Computed values

1. Ca2Zn6Si3 (P-62m): r2SCAN shear modulus μ 49 GPa, tensile modulus 120 GPa
2. Ti₄BN₂ (No. 63): r2SCAN shear modulus μ 148 GPa, tensile modulus 365 GPa
3. Yb5Si3 (I4/mcm): r2SCAN shear modulus μ 40 GPa, tensile modulus 96 GPa
4. Mg₄ZnO₅ (No. 12): r2SCAN+rVV10 shear modulus μ 122 GPa, tensile modulus 298 GPa
5. ZnAlAsS (No. 160): r2SCAN shear modulus μ 40 GPa, tensile modulus 102 GPa
6. Tm6ReO12 (R-3): r2SCAN shear modulus μ 57 GPa, tensile modulus 154 GPa
7. Al₃₅GeAs₃₆ (No. 164): r2SCAN shear modulus μ 43 GPa, tensile modulus 111 GPa
8. PaHfTc₂ (No. 225): r2SCAN+rVV10 shear modulus μ 51 GPa, tensile modulus 141 GPa
9. Cd₄MnIn₂Te₈ (No. 119): r2SCAN+rVV10 shear modulus μ 14 GPa, tensile modulus 37 GPa
10. Hf₄Al₃ (No. 191): r2SCAN shear modulus μ 98 GPa, tensile modulus 233 GPa
11. Sr₃Pd₇B₂ (No. 166): r2SCAN shear modulus μ 43 GPa, tensile modulus 112 GPa
12. CaYIO₆ (No. 163): r2SCAN shear modulus μ 48 GPa, tensile modulus 122 GPa
13. Mn₂GaO₄ (No. 74): r2SCAN+U shear modulus μ 56 GPa, tensile modulus 151 GPa
14. Li₄SrN₂ (No. 141): r2SCAN shear modulus μ 30 GPa, tensile modulus 78 GPa
15. Ti5VC3 (C2/m): r2SCAN shear modulus μ 120 GPa, tensile modulus 301 GPa
16. Ti2V3C4 (C2/m): LDA shear modulus μ 168 GPa, tensile modulus 413 GPa